Al<sub>3</sub>CuTi<sub>2</sub> (Cm, no. 8), +1.5% biaxial strain in the (010) plane | r2SCAN | unit-cell parameter a 9.175 Å | lattice constant b 3.766 Å | cell length c 5.681 Å | density ρ 4.345 g/cm³ | mean nearest-neighbour (NN) spacing 2.684 Å | shortest center-to-vertex distance in the Ti coordination polyhedron 2.697 Å